Within PBEsol on rescaled r²SCAN geometries, the bound S–vacancy pair, with the vacancy on the Rh site, in cubic RhAl (rhodium aluminide) (Pm-3m) (S next to 8 Al and 5 Rh) (remark: not checked against measurements; the small cell strains the interstitial, raising its energy) is found to have a binding energy Eb between the vacancy and the S interstitial (zero-point vibrations omitted, positive if binding is favourable) of 3.69 eV and a S–vacancy binding energy (relative to interstitial S, positive for attraction, with r2SCAN ZPE correction) of 3.73 eV.